Simulation summary

Ba2N2H [C2/c], -2% biaxial strain in the (001) plane by r²SCAN => cell volume per atom 20.3 Å3/atom